Computed values

crystal	system	method	remark	result
uncovered, distorted (100) face of TaN in its cubic phase	surface Ta atom (bonded to 5 N, and to S of the adsorbate; 0.6 Å below the adsorbate-free surface's top heavy atom; one of 2 alike) beside reacted H2S (split into SH (on Ta) and H (on Ta)), adsorbed at a surface density of 0.65 × 10¹⁴ per cm²	r2SCAN on r2SCAN+rVV10 geometries	the thin slab distorts; the surface is metastable, as it has a lower form; other products may be lower	Bader charge of Ta (ground state) 1.79 e; Bader charge of Ta (with the core hole, counting its charge) 1.31 e
clean Ta(110)	surface Ta atom (bonded to H and 10 Ta; level with the adsorbate-free surface's top heavy atom; one of 2 alike) beside reacted EtSH (split into C2H5S (on Ta) and H (on Ta)), adsorbed at a surface density of 0.81 × 10¹⁴ per cm²	r2SCAN on r2SCAN+rVV10 geometries	other products may be lower	Bader charge of Ta (ground state) 0.07 e; Bader charge of Ta (with the core hole, counting its charge) -0.62 e
amorphous SiO2 with 4.1 OH per nm²	Ta atom (in a molecule with no bond to the surface; bonded to 5 N) of intact adsorbed Ta(NMe2)5, coverage 0.69 per nm²	r2SCAN on r2SCAN+rVV10 geometries	one small patch, and a learned potential made the glass; the surface is metastable, as it has a lower form; at best metastable, as a reacted form is lower	Bader charge of Ta (ground state) 2.53 e; Bader charge of Ta (with the core hole, counting its charge) 2.23 e; adsorbate's gain of Bader electrons with the core hole (which overstates the charge transfer) 0.06